Simulation summary

* ZrRuFeSn (space group P4/nmm): HSE06 hybrid DFT calculated band gap 1.09 eV
* C6H6In2I2Se4 (space group P-1), external pressure of 1 GPa: DFT-LDA calculated band gap 2.24 eV
* HfSiGe2O8 (space group C2/m), C2/m-type order, 67% pairs of dissimilar atoms: DFT-LDA calculated band gap 2.50 eV
* CaLa2GeO6 (space group R-3): rSCAN calculated band gap 4.85 eV
* Li8SF6 (space group R-3): HSE06 hybrid DFT calculated band gap 6.43 eV
* HgInGa4Se8 (space group P-42m), biaxially strained by +0.5% in the (001) plane: HSE06 hybrid DFT calculated band gap 0.00 eV
* Cd4Sn2SeTe5 (space group P3m1): HSE06 hybrid DFT calculated band gap 0.00 eV
* Hg3Al2Se6 (space group R3): GW (G₀W₀@r2SCAN) calculated band gap 1.56 eV
* CuHfF6 (space group R-3): r2SCAN meta-GGA calculated band gap 0.00 eV
* La6As2SbBi3 (space group C2/m), +2% biaxial strain in the (010) plane: r2SCAN meta-GGA calculated band gap 0.00 eV
* Li2KICl2 (space group I-42m), lattice fixed to that of Li2TlICl2: r2SCAN meta-GGA calculated band gap 5.10 eV
* PdAu3Sn6 (space group P3m1), (0001) in-plane biaxial strain of -2.4%, no out-of-plane cell relaxation: TASK calculated band gap 0.00 eV